Computed values

| compound | space group | functional | colour CIELAB (L*) | colour CIELAB (a*) | colour CIELAB (b*) | colour CIELAB (C*) |
|---|---|---|---|---|---|---|
| ScAu2Sn | Cmcm | r2SCAN | 81 | 2 | 1 | 3 |